At the r2SCAN+rVV10 level, Bi3 Ge3 Y10 in #189 (remark: the magnetic order is undecided) shows a total magnetic moment per atom of 0.07 μB per atom. According to r²SCAN, the (101) surface of CaAg5In in I-4m2 has a surface formation energy of 0.85 J/m². According to HSE, La3 O6 Y1 in #148 has a theoretical lowest direct bandgap of 5.38 eV. At the GGA-PBEsol level, Ni1 Pd1 Te1(111) surface in #62 (without spin polarization) shows a surface formation energy of 0.94 J/m². At the r2SCAN+rVV10 level, Bi1 S4 Sc6(130) surface in #63 shows a vacuum work function of 3.15 eV. According to GGA-PBEsol, Cd6 Sn3 Sr2 in #189 has a total magnetic moment per atom of 0.00 μB per atom. At the GGA-PBEsol level, Zr8C3N4 in C2/m shows a total magnetic moment per atom of 0.00 μB per atom. According to r²SCAN, the (001) surface of Zr2P3S in P4mm has an adsorption energy of intact NH3 (r²SCAN) of -0.73 eV. According to r²SCAN, gadolinium tungstate in #15 has an average volume per atom of 13.9 A^3/atom. According to r²SCAN, Cu2HgIn2S5 in Cm has an average volume per atom of 22.1 A^3/atom. According to r²SCAN, Cl4 Cu1 Na3 in #31 has a D_calc of 2.16 g/cm³, an energy above the convex hull of competing phases of 100 meV atom⁻¹ and a cohesive energy of 3.16 eV atom⁻¹. According to r²SCAN, Al2Se2S in Cc has a D_calc of 3.32 g/cm³, an energy above the convex hull of competing phases of 5 meV atom⁻¹ and a cohesive energy of 4.12 eV atom⁻¹.